DFT results

1. ZrRhP [Pnma]: DFT-r2SCAN average volume per atom 15.3 Å^3/atom
2. Bi2Se2S [Pnma]: r2SCAN+rVV10 average volume per atom 27.1 Å^3/atom